Formula, Space group, System, Functional, Remark, Result, experimental value
trigonal SnBi₂Sb₂Te₇, "P3̄m1, no. 164", -, PBE+D3(BJ), -, wavenumber of the lowest-lying optical phonon at the Brillouin zone centre (negative if imaginary) 19.99 cm⁻¹, -
trigonal Lu₂Bi₂AsCl, "P3m1, no. 156", in the Y₂Bi₂AsCl lattice, LDA+SOC, -, electronic DOS in a window of about ±0.4 eV centered on the Fermi energy 0.678 states/eV per atom, -
Ga2PAs, P3m1, -, GW (G0W0 from LDA), -, computed band gap Eg 1.1 eV, "GaP0.5As0.5 (alloy, F-43m): band gap 2.05 eV"
orthorhombic ZrTiO₄, "P2₁2₁2, no. 18", -, MS2, -, effective mass of electrons 4.30 m₀, -
tetragonal Bi₂ScAlO₆, "P4/mmm, no. 123", at p = 1.5 GPa, PBEsol, doubtful, hole conductivity effective mass (directional harmonic mean) 1.488 m₀, -
cubic GaP, "F4̄3m, no. 216", in the InP lattice, PET-OMat-S (machine-learned potential), -, B0 18 GPa, "unstrained GaP (zincblende, F-43m): bulk modulus 88.7 GPa"
cubic RbPbCl₃, -, at p = 2 GPa, vdW-DF2, -, hole conductivity effective mass (directional harmonic mean) 0.172 m₀, -
cubic MoAl₁₂, "Im3̄, no. 204", under uniaxial strain of -3% in the [111] direction, SevenNet-0 (machine-learned potential), -, atomic volume 17 Å^3/atom, -
orthorhombic Sc₃AlN₄, "Cmmm, no. 65", "+1.6% (001) biaxial strain, out-of-plane dimension fixed", HSEsol, -, computed Eg (direct) 1.306 eV, -
rhombohedral Ga₂O₃, "R3m, no. 160", -, PBEsol, -, computed Eg (direct) 1.929 eV, "Ga2O3 (β, C2/m): smallest direct gap 4.9 eV (ARPES)"
tetragonal YScGaN₃, "I4mm, no. 107", -, PBE, -, effective mass of electrons 0.17 m₀, -
NbSe₂, -, "sheet, in-plane εxx = εyy = +1%", PET-OMat-S (machine-learned potential), -, E_strained − E_unstrained 2.122 meV per atom; avg. in-plane σ2D (tension > 0) 0.963 N/m, -